Q: What does r2SCAN+rVV10 give for the reaction Si-CH3 + HBr → Si-Br + CH4 of one molecule with one Si-CH3 bond in porous organosilicate glass (SiCOH) with two methyl groups to three Si (modelled as Si27C18O45H54) (at one 1.84 Å bond picked for a low transition state, with the attacked Si bonded to 3 O and 1 C, and the leaving C to 3 H and 1 Si at angles of 111°, 111° and 112° to the bond, in the product) (remark: the glass is a bond-switching model)?
A: The Si···Br separation of the attacked centre and the guest molecule's Br is 2.21 Å.